An In atom (bonded to 5 O; 2.53 Å from the defect) at an O vacancy holding one H (charge -1; as H on metal; the missing O was bonded to 2 In and 1 Ga; nearest metals In at 1.6 Å, In at 2.0 Å, In at 2.9 Å, In at 3.5 Å and Ga at 3.5 Å) in low-density amorphous InGaZnO₄ (5.24 g/cm³) was studied in LAK on r2SCAN geometries (remark: such values missed their lab check, which had only other elements; a learned potential made the glass; metals trap two of the electrons, and in HSE06 such forms are almost never as stable as charge +1), where its ¹¹⁵In C_Q equals -148 MHz.